Calculated properties

compound  symmetry  case  theory  remark  result
VMoS$_3$Se  No. 8  -  DFT-PBEsol  -  total magnetic moment per atom 0.11 Bohr magnetons per atom
MnK₂H₆  Fm3̄m, cubic  Bi-on-Mn substitution, 1 of 4 replaced  hybrid DFT (HSE06)  doubtful: the run may have ended in a false, metastable or unconverged electronic or spin state  total magnetization of the cell 8 μB
InSnI$_3$  No. 148  -  EV93  -  average electron effective mass 0.72 m₀
V$_2$CuGa (010) surface  No. 11  7.8-Å-thick slab  DFT (LDA)  -  work function φ 4.28 eV
MnCrFe$_4$Pt$_2$Pd$_4$  No. 2  -  BEEF-vdW  -  N(E) within ~0.4 eV of E$_F$ 0.949 states/eV per atom; electron spin polarization in an energy window around E$_F$ -11.57 %; largest atomic spin magnetic moment 3.678 μB
YAlGeO$_5$  No. 55  Ga$_{Al}$, 1 out of 4  rev-vdW-DF2  -  calculated largest gap near E$_F$ 3.955 eV; calculated ε(lowest unoccupied) − ε(highest occupied) 3.955 eV
Ag$_5$Cu$_3$  No. 25  -  DFT-PBEsol  -  lattice constant a 2.816 Å; b lattice parameter 5.691 Å; unit-cell edge length c 7.350 Å
CuPtSb  F-43m  neutral Pt vacancy, 24-atom cell, from the pure elements  hybrid DFT (HSE06)  doubtful: it includes the strain energy of another functional's geometry  defect formation enthalpy ΔH$_f$ 1.56 eV
As$_2$SSe$_2$  No. 12  -  PBE0  -  median energy of optical excitations 3.381 eV
4H hexagonal Ag (10$\bar{1}$1) surface  -  4.2-Å-thick slab  hybrid DFT (HSE06)  -  N(E) within ~0.2 eV of E$_F$ 0.260 states/eV per atom
Bi3TaO7  C2221  Mo substituting for Ta, 1 in 4  DFT-PBEsol  doubtful: differences from other cells or methods may come from unequal k-meshes, smearings or other settings  largest atomic spin magnetic moment 0.465 μB
CdZrF6  Fm-3m  neutral Zr vacancy, 32-atom cell, from the pure elements  SevenNet-0 (machine-learned potential)  -  defect formation enthalpy ΔH$_f$ 22.48 eV
ordered Ba$_{0.5}$Ca$_{0.5}$ZnGa  No. 164  Al$_{Ga}$, 1 out of 8  r2SCAN+rVV10+SOC  -  N(E) within ~0.4 eV of E$_F$ 0.448 states/eV per atom
Pb$_4$Cd$_3$S$_3$Se$_4$  No. 8  -  DFT (r2SCAN)  -  E$_{form}$ -0.65 eV per atom
Sr2YAgSe4  P2/m  -  DFT-PBEsol  -  average electron effective mass 0.41 m₀
V$_2$Ni$_{13}$  No. 2  -  MEAM (force field)  without LO-TO splitting  highest Γ-point phonon frequency 403 cm^-1
CsAlCl$_4$ (100) surface  No. 62  17.5-Å-thick slab  HISS  -  calculated E$_g$ (direct) 7.330 eV
YAg$_2$Si$_2$  No. 139  Si$_{Ag}^{0}$, cell size N$_{atoms}$ = 25  DFT-PBEsol  -  N(E) within ~0.4 eV of E$_F$ 0.293 states/eV per atom
Fe$_4$Co$_3$PtNi$_2$ (110) surface  No. 99  4.0-Å-thick slab  DFT (r2SCAN)  -  surface energy σ 2.19 J m⁻²
Ba$_3$NiO$_4$  No. 167  Ge$_{Ni}$, 1 out of 4  DFT-PBEsol  -  total magnetization of the cell 6 μB; largest atomic spin magnetic moment 1.229 μB
Ca$_2$CoCuN$_2$  No. 47  Ni$_{Co}$, 1 out of 4  DFT (r2SCAN)  -  total magnetization of the cell 1 μB; largest atomic spin magnetic moment 1.442 μB
CuInHfO$_4$  No. 26  Va$_{O}^{0}$ (next to 2 Cu and 1 Hf), 28-atom supercell, referenced to the pure elements  DFT (r2SCAN)  -  defect formation enthalpy ΔH$_f$ 3.74 eV
Ti$_4$MnSe$_8$  No. 166  Pb$_{Ti}$ (site 2 of 2), 1 out of 16  DFT (r2SCAN)  -  N(E) within ~0.4 eV of E$_F$ 0.341 states/eV per atom; largest atomic spin magnetic moment 4.489 μB
Ag$_2$PbMnCl$_6$  No. 148  -  hybrid DFT (HSE06)  -  E$_{form}$ -1.08 eV per atom
Co$_3$Pd$_3$HfGe$_4$  No. 6  -  DFT-PBEsol  -  E$_{form}$ -0.43 eV per atom
Ir$_3$PtAl$_4$ (110) surface  No. 123  10.3-Å-thick slab  MS-PBEl  doubtful: it includes the strain energy of another functional's geometry  surface energy σ 2.24 J m⁻²
Au$_3$TaSe$_4$  No. 215  substitutional vanadium impurity at the Ta site, 1 out of 4  DFT (r2SCAN)  -  ΔE$_{sub}$ 0.63 eV
SnGe5Si2  Pmm2  In substituting for Sn, 1 in 4  DFT-PBEsol  -  ΔE$_{sub}$ 0.49 eV
Ti$_3$Si  No. 223  Hf$_{Ti}$, 1 out of 24  PET-OMAD-S (machine-learned potential)  -  ΔE$_{sub}$ 0.42 eV
BaPb$_2$Br$_3$I$_3$  No. 174  -  hybrid DFT (HSE06)  -  average electron effective mass 0.67 m₀
PtV$_2$S$_6$  No. 12  free-standing 2D crystal, 2-layer-thick film  HSE06+D3(BJ)  -  calculated VBM–CBM gap 0.00 eV
h-YInO$_3$  -  Sb$_{In}$, 1 out of 6  DFT-PBEsol  -  calculated ε(lowest unoccupied) − ε(highest occupied) 1.026 eV